Simulation summary

VAlO3 [R-3], -3% biaxial strain in the (0001) plane | optB86b-vdW | density of states within about 0.2 eV of the Fermi energy 0.372 states/eV per atom | spin polarisation of the electronic states near the Fermi level -85.74 % | largest on-site spin moment 0.867 μB